First-principles data

Within DFT-PBE, a sheet of CdI2-type FeBr2 [P-3m1] (3 layers) is found to have a work function of 5.1 eV.
Within DFT-PBE, a (110)-oriented tetragonal NbP surface [#109] (3.5 Å thick) (remark: doubtful: it includes the strain energy of another functional's geometry) is found to have a surface energy of 2.1 J/m2.
Within DFT-PBEsol, the (11-20) surface of theta-TaN [P-6m2] (10.2 Å film) is found to have a surface energy of 3.5 J/m2.
orthorhombic GaSBr [#59] was studied in DFT (LDA), where its formation energy equals -0.9 eV/atom.